Computed values

Calculations on the ISF lying in the (111) plane of cubic GaSb (F4̄3m) (ε∥ = +2% (biaxial, in-plane, tension positive)) with LDA on r2SCAN geometries yield a change in electron potential energy across the fault in the direction of the cation face of -0.006 eV.

Calculations on the ISF lying in the (111) plane of cubic BAs (F4̄3m) (εzz = −3% (z ∥ plane normal), enthalpy at the corresponding fixed σzz) with HSE06 on r2SCAN geometries yield a change in electron potential energy across the fault in the direction of the cation face of -0.090 eV.

With PBEsol on r2SCAN geometries, we obtain for the I2-type BSF on (0001) in hexagonal InN (P6₃mc) (3% tensile strain normal to the plane, including the work done against the constant normal stress) a change in electron potential energy across the fault in the direction of the cation face of -0.120 eV.

With PBEsol on r2SCAN geometries, we obtain for the I3 (T2) fault on the (0001) plane of hexagonal SiC (P6₃mc) a change in electron potential energy across the fault in the direction of the cation face of -0.250 eV.

With PBEsol on r2SCAN geometries, we obtain for the ISF lying in the (111) plane of cubic GaP (F4̄3m) (biaxially compressed by 2% in the plane) a change in electron potential energy across the fault in the direction of the cation face of -0.021 eV.

Calculations on the ISF lying in the (111) plane of cubic ZnS (F4̄3m) (biaxially compressed by 2% in the plane) with PBEsol on r2SCAN geometries yield a change in electron potential energy across the fault in the direction of the cation face of -0.002 eV.

Calculations on the twin lamella three spacings thick on (111) in AlSb (F-43m) (both faces together) with LDA on r2SCAN geometries yield a change in electron potential energy across the fault in the direction of the cation face of 0.007 eV.

With PBEsol on r2SCAN geometries, we obtain for the ISF lying in the (111) plane of cubic CdTe (F4̄3m) (ε∥ = +2% (biaxial, in-plane, tension positive)) a change in electron potential energy across the fault in the direction of the cation face of 0.026 eV.

Calculations on the ISF lying in the (111) plane of cubic BN (F4̄3m) (ε∥ = +2% (biaxial, in-plane, tension positive)) with HSE06 on r2SCAN geometries yield a change in electron potential energy across the fault in the direction of the cation face of 0.115 eV.

Calculations on the ISF lying in the (111) plane of cubic CdSe (F4̄3m) with PBEsol on r2SCAN geometries yield a change in electron potential energy across the fault in the direction of the cation face of 0.045 eV.

Calculations on the I1 stacking fault on (0001) in ZnO (P63mc) (under 3% compressive strain along the plane's normal, counting the work against that constant stress) with LDA on r2SCAN geometries yield a change in electron potential energy across the fault in the direction of the cation face of -0.103 eV.

With PBEsol on r2SCAN geometries, we obtain for the four-layer hexagonal inclusion on (111) in cubic ZnSe (F4̄3m) (both interfaces combined) a change in electron potential energy across the fault in the direction of the cation face of 0.016 eV.